Computed values

Ba3SnS5 (I4/mcm) by r²SCAN+rVV10 → shear modulus of elasticity 24.9 GPa, elastic modulus 62.2 GPa, transverse contraction ratio 0.25, density 4.51 g/cm3, bulk modulus −V(∂P/∂V) 40.8 GPa, universal elastic anisotropy index 0.45
Cu<sub>2</sub>CdSnTe<sub>3</sub>S (Cm) by r²SCAN+rVV10 → shear modulus of elasticity 21.2 GPa, elastic modulus 56.4 GPa, transverse contraction ratio 0.33, density 5.88 g/cm3, bulk modulus −V(∂P/∂V) 56.3 GPa, universal elastic anisotropy index 0.83
Zr<sub>6</sub>CoGe<sub>2</sub> (P-62m) by r²SCAN → shear modulus of elasticity 52.4 GPa, elastic modulus 138 GPa, transverse contraction ratio 0.31, density 7.08 g/cm3, bulk modulus −V(∂P/∂V) 122 GPa, universal elastic anisotropy index 1.0
ytterbium(II) bromide (Pnnm) by r²SCAN+rVV10 → shear modulus of elasticity 12.5 GPa, elastic modulus 32.5 GPa, transverse contraction ratio 0.30, density 5.81 g/cm3, bulk modulus −V(∂P/∂V) 26.8 GPa, universal elastic anisotropy index 1.5
LiSi (I41/a) by r²SCAN → shear modulus of elasticity 40.6 GPa, elastic modulus 98.0 GPa, transverse contraction ratio 0.21, density 1.87 g/cm3, bulk modulus −V(∂P/∂V) 55.7 GPa, universal elastic anisotropy index 0.41; vs experiment: density 1.852 g/cm³
C<sub>16</sub>H<sub>18</sub>CuO<sub>10</sub> (P-1) by r²SCAN+rVV10 → shear modulus of elasticity 7.7 GPa, elastic modulus 20.4 GPa, transverse contraction ratio 0.32, density 1.77 g/cm3, bulk modulus −V(∂P/∂V) 14.5 GPa, universal elastic anisotropy index 7.5
Rb2BaCr2O8 (R-3m) by r²SCAN → shear modulus of elasticity 17.7 GPa, elastic modulus 46.2 GPa, transverse contraction ratio 0.31, density 4.16 g/cm3, bulk modulus −V(∂P/∂V) 40.5 GPa, universal elastic anisotropy index 0.31
Sr<sub>3</sub>AlN<sub>3</sub> (P6<sub>3</sub>/m) by r²SCAN → shear modulus of elasticity 37.5 GPa, elastic modulus 93.9 GPa, transverse contraction ratio 0.25, density 4.10 g/cm3, bulk modulus −V(∂P/∂V) 61.5 GPa, universal elastic anisotropy index 0.09
TaVTe<sub>4</sub> (P2/m) by r²SCAN+rVV10 → shear modulus of elasticity 19.1 GPa, elastic modulus 47.2 GPa, transverse contraction ratio 0.24, density 7.43 g/cm3, bulk modulus −V(∂P/∂V) 27.5 GPa, universal elastic anisotropy index 2.3
Rh<sub>2</sub>PdZn<sub>3</sub> (Cmmm) by r²SCAN → shear modulus of elasticity 75.5 GPa, elastic modulus 199 GPa, transverse contraction ratio 0.32, density 10.4 g/cm3, bulk modulus −V(∂P/∂V) 184 GPa, universal elastic anisotropy index 0.77
Zr<sub>4</sub>InN (P2/m) by r²SCAN → shear modulus of elasticity 54.6 GPa, elastic modulus 142 GPa, transverse contraction ratio 0.30, density 6.98 g/cm3, bulk modulus −V(∂P/∂V) 121 GPa, universal elastic anisotropy index 0.87
Y<sub>12</sub>Ni<sub>5</sub>Al (Immm) by r²SCAN → shear modulus of elasticity 26.2 GPa, elastic modulus 68.4 GPa, transverse contraction ratio 0.30, density 5.20 g/cm3, bulk modulus −V(∂P/∂V) 58.1 GPa, universal elastic anisotropy index 0.19